## CCHCHCHCC* → CCCHCHCC* + H* on Mo(111)
RPBE//rev-vdW-DF2 results
remark: not checked against measurements
reaction energy (each species adsorbed separately): -0.39 eV

## the reaction RuH(PF2)(PF3)* → RuH(PF2)* + PF3* on Ru(0001)
optB88-vdW//rev-vdW-DF2 results
remark: this method puts whole depositions too far uphill
reaction energy (each species adsorbed separately): -0.16 eV